| Crystal | System | Theory | Remark | ¹⁷⁷Hf principal hyperfine coupling constant (smallest in magnitude) [MHz] | Principal component of A(¹⁷⁷Hf) with the second-largest magnitude [MHz] | ¹⁷⁷Hf A-tensor eigenvalue of largest magnitude [MHz] |
|---|---|---|---|---|---|---|
| monoclinic hafnium(IV) oxide | Hf-site Ca neighboring O-site N, charge -2, spin 1/2, on the O site with 4 Hf at a mean 2.20 Å, about C1 symmetry, nucleus: Hf with 6 O at 2.08 to 2.24 Å and 1 N at 2.19 Å, 2.19 Å from the atom with the most spin | HSE06 hybrid DFT | the isotropic part lacks core polarization | -19.4 | -20.0 | -22.6 |